Compound & System & Method & Remark & Contribution of the assigned motion to the band [%] \\
\hline
amorphous SiO2 with 4.1 OH per nm² & band of the bend of OH bonded to Si (mixed with the Si-O stretch of OH bonded to Si; motion of the slab's own bonds; the lower in wavenumber of 2 such; one mode per cell) at the reacting site before the step O-H* + Si(nPr)Cl3 → O-Si(nPr)Cl2* + HCl, 1.5 nm² cell & r²SCAN+rVV10 & one small patch, and a learned potential made the glass; less sure, as it couples to atoms that were held & 62 \\